DFT results

compound & system & theory & remark & result \\
\hline
(0001)-oriented wurtzite AlN between shorted (110)-oriented chromium electrodes & monodomain ferroelectric 8 cation layers thick, bcc Cr strained to be commensurate with it, sharp interfaces & RPBE on r2SCAN+rVV10 geometries & the same calculation in r2SCAN+rVV10 missed its lab check; includes any change in the interface's bonding & change in the electron barrier on polarization switching (pointing away from the electrode minus toward it) -0.77 eV \\
the gas-phase reaction Ta(NtBu)Cl3 → Ta(NtBu)Cl2 + Cl & - & r2SCAN-D4//PBE0-D3(BJ) & - & bond dissociation enthalpy at 298 K 479.9 kJ/mol \\